## a-SiO2 with 4.1 surface OH sites per nm², band of the antisymmetric Si-Cl stretch of Cl bonded to Si (one mode per cell) at the reacting site before the step O-H* + O-Si(nPr)Cl2* → (O)2Si(nPr)Cl* + HCl (earlier: Si(nPr)Cl3 binds at O-H and loses Cl as HCl), cell area 1.5 nm²
DFT (PBEsol) results
remark: one small patch, and a learned potential made the glass
mean length of the stretching bonds: 2.056 Å